Simulation summary

crystal & space group & method & STH binding energy [eV] & depth of the in-gap state of the self-trapped hole [eV] \\
\hline
Ac₂IF₅ & P3̄m1 & r2SCAN+rVV10 & 0.49 & 1.60 \\
Cs₂BeSiO₄ & F4̄3m & DFT (r2SCAN) & 0.50 & 1.60 \\
GaAlSiO5 & P-1 & DFT (r2SCAN) & 0.67 & 2.26 \\
Na₂TiTeO₆ & R3 & DFT (r2SCAN) & 0.90 & 2.45 \\